Simulation summary

Within LAK on r2SCAN geometries, an O atom (bonded to 2 In, 1 Ga and 1 Zn; 2.71 Å from the defect) at an O vacancy holding one H (charge -1; as H on metal; the missing O was bonded to 1 In, 1 Ga and 2 Zn; nearest metals Zn at 1.9 Å, Zn at 2.1 Å, In at 2.7 Å, Ga at 2.7 Å and Zn at 3.1 Å) in non-crystalline InGaZnO4 (remark: such values missed their lab check; a learned potential made the glass; metals trap two of the electrons, and in HSE06 such forms are almost never as stable as charge +1) is found to have a ¹⁷O quadrupolar coupling constant C_Q of -1.10 MHz.